| Formula | System | Theory | Average Bader charge of Zn [e] | Average Bader charge of Mg [e] | Average Bader charge of Ca [e] | Average Bader charge of O [e] |
|---|---|---|---|---|---|---|
| cubic zinc-blende Zn0.67Mg0.33O with 16.7% of the cations substituted by Ca | fully relaxed, single Zn24Mg16Ca8O48 SQS | r²SCAN+rVV10 | 1.25 | 1.73 | 1.52 | -1.46 |